First-principles data

Pb6SnGeI16, nanosheet by PBEsol → ionization potential 5.92 eV
CaH4CdO4, nanosheet by HSE06@PBE → ionization potential 5.90 eV